Calculated properties

SiGe (Imm2, No. 44) / DFT-PBE / volume: 23.4 Å³/atom
intermetallic Fe2CoPd3Ni2 (Pmmm, No. 47) / EAM (force field) / volume: 12.8 Å³/atom
SnSi3O8 (Pmmm, No. 47) / SevenNet-l3i5+D3(BJ) (machine-learned potential) / volume: 9.0 Å³/atom
cadmium zinc tin oxide (CdZnSnO4) (Imma, No. 74) / MACE-MPA-0 (machine-learned potential) / volume: 13.2 Å³/atom